RuCl₂(CO) on CsCl-structured RuSi(110), mixed Ru/Si termination by rev-vdW-DF2 -> d_min(Ru–Si), adsorbate Ru to surface Si 2.29 Å, shortest Ru_ads–Ru_surf distance 2.85 Å, d_min(Cl–Ru), adsorbate Cl to surface Ru 2.44 Å, length of the Ru–C bond in the adsorbed state 1.84 Å, length of the C–O bond in the adsorbed state 1.16 Å, length of the Ru–Cl bond in the adsorbed state 2.35 Å